Simulation summary

- Zn4ScY (space group P6/mmm, hexagonal): r2SCAN meta-GGA 400–700 nm absorption cross section per volume of a sphere in water in the small-particle limit 26 μm²/μm³, 700–1350 nm absorption cross section per volume of a sphere in water in the small-particle limit 6.3 μm²/μm³